crystal, space group, system, method, computed band gap [eV]
CH4N2S, #18, at 0.5 GPa, r²SCAN+D3(BJ), 3.34
BiSbY2Zr2, #65, -, MVS, 0.00
C2Cl3N, P21/c, at 1.5 GPa, DD-PBE0, 7.55
Co8Ni, #139, -, PBEsol+DMFT, 0.00
CsO4Rb2Re, #121, -, SCAN0, 3.88
CaHfLa2O6, #148, -, HSE06, 6.04
BiCd4Na4P2Sb, #6, +2.25% shear strain between [100] and [010], BEEF-vdW, 0.00
AlAuLa, #187, -, rev-vdW-DF2, 0.00
MgHg3Te4, Amm2, -, PBEsol, 0.00
IrLa8RuZn6, #65, at 3 GPa, PBEsol, 0.00
hexagonal OZr, -, +1.5% biaxial strain in the (0001) plane, TPSS, 0.00
ordered PbTe0.5S0.25Se0.25, #8, -, PBEsol, 0.87